Calculated properties

ordered Sn0.6Ge0.4 [Imm2], under 2 GPa pressure
functional: DFT (r2SCAN)
near-Fermi-level density of states (DOS, window half-width ≈ 0.2 eV): 0.055 states/eV per atom

Ti2NiSi [P4/mmm]
functional: DFT (r2SCAN)
near-Fermi-level density of states (DOS, window half-width ≈ 0.2 eV): 1.052 states/eV per atom
Fermi velocity averaged over the Fermi surface: 2.810 10⁵ m/s

NiAg3 [P4/mmm]
functional: DFT (r2SCAN)
near-Fermi-level density of states (DOS, window half-width ≈ 0.2 eV): 0.571 states/eV per atom
Fermi velocity averaged over the Fermi surface: 4.897 10⁵ m/s
free-carrier plasma energy averaged over all directions: 5.896 eV
intraband plasma energy for polarisation parallel to the basal plane: 5.880 eV
ħω_p,c: 5.929 eV
ρ_0λ averaged over transport directions: 9.745 10⁻¹⁶ Ω m²

V2CGe [P6_3/mmc], under 9 GPa pressure
functional: WC
near-Fermi-level density of states (DOS, window half-width ≈ 0.2 eV): 0.646 states/eV per atom